Mn6Bi2P (P-62m) was studied in SCAN+rVV10, where its electronic density of states near the Fermi level (within about 0.2 eV) equals 0.345 states/eV per atom, its DOS spin polarization near E<sub>F</sub> equals 57.78 % and its largest atomic spin magnetic moment equals 3.770 μB.

cubic V<sub>3</sub>Si (-0.75% [111] uniaxial strain) was studied in DFT (r2SCAN), where its a-axis lattice constant equals 4.679 Å, its calculated density equals 5.866 g cm⁻³, its mean distance to the closest neighbouring atom equals 2.409 Å, its shortest Si–neighbor distance in the first coordination shell equals 2.615 Å, its longest Si bond length in the first coordination shell equals 2.616 Å and its mean transverse normal strain equals 0.268 %. When unstrained V3Si (Pm-3n) is measured, a = 4.712 Å. When unstrained V3Si (cubic, Pm-3n) is measured, the density is 5.74 g/cm³ (theoretical density).

Ga3Al4P6Sb (R3m) was studied in DFT (r2SCAN), where its volume per atom equals 21.5 A^3/atom.

tetragonal MgHgGe<sub>2</sub>P<sub>4</sub> (I-4) (uniaxial ε_[001] = +2.4%, ε<sub>⊥</sub> = 0) was studied in DFT-PBEsol, where its hole effective mass (harmonic mean over directions) equals 0.233 mₑ, its median of the energy distribution of optical transitions equals 3.294 eV, its strain energy equals 3.455 meV/atom and its applied uniaxial stress (σ > 0 for tension) equals 2.194 GPa.

Within DFT (r2SCAN), LuHBrI (P3m1) (remark: doubtful: it includes the strain energy of another functional's geometry) is found to have an E − E(P-3m1 order, 10% unlike pairs) of 0.095 meV/atom.

Within PET-OMat-S (machine-learned potential), ZrFeGa5 (P4/mmm) is found to have a VRH shear modulus G of 62.49 GPa, a Young's modulus (Voigt–Reuss–Hill average) of 155.9 GPa, an elastic modulus C<sub>11</sub> of 193.1 GPa, an elastic modulus C<sub>12</sub> of 47.13 GPa, an elastic modulus C<sub>13</sub> of 62.01 GPa and an elastic modulus C<sub>33</sub> of 200.5 GPa.

monoclinic Al<sub>5</sub>PAs<sub>3</sub>Sb (C2) (C2-ordered, unlike-pair fraction 50%) was studied in PBEsol+D3(BJ), where its E<sub>f</sub> equals -0.30 eV/atom.

rhombohedral Zr<sub>2</sub>V<sub>2</sub>C<sub>3</sub>N (R-3m) was studied in DFT-PBEsol, where its electronic density of states near the Fermi level (within about 0.2 eV) equals 0.414 states/eV per atom, its VRH shear modulus G equals 162.0 GPa, its Young's modulus (Voigt–Reuss–Hill average) equals 406.6 GPa, its elastic modulus C<sub>11</sub> equals 473.6 GPa, its elastic modulus C<sub>12</sub> equals 118.5 GPa and its elastic modulus C<sub>13</sub> equals 219.0 GPa.

Within PET-OMat-S (machine-learned potential), orthorhombic NbRuSi (Pnma) (remark: without LO-TO splitting) is found to have a top zone-centre optical mode of 399 cm^-1.

SmSF (P4/nmm) was studied in SevenNet-l3i5 (machine-learned potential), where its E<sub>f</sub> equals -3.04 eV/atom.

orthorhombic AlBN<sub>2</sub> (Pmm2) (at 8 GPa) was studied in DFT (LDA), where its hole effective mass (harmonic mean over directions) equals 1.173 mₑ.

Within MACE-MPA-0 (machine-learned potential), orthorhombic RhCu<sub>2</sub> (Cmcm) is found to have an E<sub>f</sub> of 0.06 eV/atom.